Simulation summary

ordered CdSe₀.₈S₀.₂ in P3m1, P dopant on a S site (P_S) by r2SCAN+rVV10, against HSE06's band edges -> defect's donor level, below the conduction-band bottom 1.51 eV, defect's acceptor level, above the valence-band top 0.43 eV, defect's deepest level, from the nearer band edge 0.43 eV
rhombohedral BiAlO₃, interstitial O (Oᵢ) by r2SCAN, against HSE06's band edges -> defect's donor level, below the conduction-band bottom 3.29 eV, defect's acceptor level, above the valence-band top 2.60 eV, defect's deepest level, from the nearer band edge 1.54 eV
Mg2C in Fm-3m, interstitial Ag by a hydrogen-like model (on r2SCAN's band mass) (remark: a hydrogen-like estimate) -> defect's donor level, below the conduction-band bottom 0.02 eV, defect's deepest level, from the nearer band edge 0.02 eV
Be₂GeSiN₄ in I4̄, Si vacancy defect (Vac_Si) by r2SCAN, against HSE06's band edges -> defect's donor level, below the conduction-band bottom 2.52 eV, defect's acceptor level, above the valence-band top 2.40 eV, defect's deepest level, from the nearer band edge 2.32 eV
AlTaO₄ in C2/m, Fe interstitial (Feᵢ) by r2SCAN, against HSE06's band edges -> defect's donor level, below the conduction-band bottom 0.95 eV, defect's deepest level, from the nearer band edge 2.11 eV
GaAl3N4 in Pm, Ni on Ga's site by r2SCAN, against HSE06's band edges -> defect's donor level, below the conduction-band bottom 4.20 eV, defect's acceptor level, above the valence-band top 2.67 eV, defect's deepest level, from the nearer band edge 2.26 eV, peak of the defect's emission 2.17 eV, defect's classical barrier to capture 2.34 eV
AgCd₂AlTe₄ in I4̄2m, Sn dopant on a Te site (Sn_Te) by r2SCAN+rVV10, against HSE06's band edges -> defect's donor level, below the conduction-band bottom 1.35 eV, defect's acceptor level, above the valence-band top 0.92 eV, defect's deepest level, from the nearer band edge 0.90 eV
HfGeO₄ in I4₁/a, Cr dopant on a Ge site (Cr_Ge) by r2SCAN, against HSE06's band edges -> defect's donor level, below the conduction-band bottom 4.18 eV, defect's acceptor level, above the valence-band top 3.32 eV, defect's deepest level, from the nearer band edge 2.90 eV, peak of the defect's emission 2.12 eV, defect's classical barrier to capture 0.94 eV
BiNbO₄ in Pnna, S interstitial (Sᵢ) by r2SCAN, against HSE06's band edges -> defect's donor level, below the conduction-band bottom 1.86 eV, defect's acceptor level, above the valence-band top 2.58 eV, defect's deepest level, from the nearer band edge 1.86 eV
8H-SiC, Cr dopant on a Si site (Cr_Si) by r2SCAN, against HSE06's band edges -> defect's donor level, below the conduction-band bottom 2.14 eV, defect's deepest level, from the nearer band edge 0.52 eV
ordered Ge₀.₇₅Si₀.₂₅O₂ in P3₂21, Li interstitial (Liᵢ) by r2SCAN, against HSE06's band edges -> defect's donor level, below the conduction-band bottom 0.94 eV, defect's deepest level, from the nearer band edge 0.94 eV
Ti₂Sn₃O₁₀ in Cmm2, N dopant on an O site (N_O) by r2SCAN, against HSE06's band edges -> defect's donor level, below the conduction-band bottom 3.30 eV, depth of N's deepest level 1.72 eV, defect's acceptor level, above the valence-band top 1.87 eV
Te-I, Zn interstitial (Znᵢ) by r2SCAN+rVV10, against HSE06's band edges -> defect's donor level, below the conduction-band bottom 0.18 eV, defect's deepest level, from the nearer band edge 0.18 eV
YBiO3 in R3c, interstitial Ni by r2SCAN, against HSE06's band edges -> defect's donor level, below the conduction-band bottom 1.88 eV, defect's acceptor level, above the valence-band top 3.42 eV, defect's deepest level, from the nearer band edge 2.03 eV
CaMgTi₂O₆ in R3, Cu interstitial (Cuᵢ) by r2SCAN, against HSE06's band edges -> defect's donor level, below the conduction-band bottom 0.95 eV, defect's deepest level, from the nearer band edge 2.58 eV
Cd₂OSe in I4̄2d, Cu interstitial (Cuᵢ) by a hydrogen-like model (on r2SCAN's band mass) (remark: a hydrogen-like estimate) -> defect's donor level, below the conduction-band bottom 0.01 eV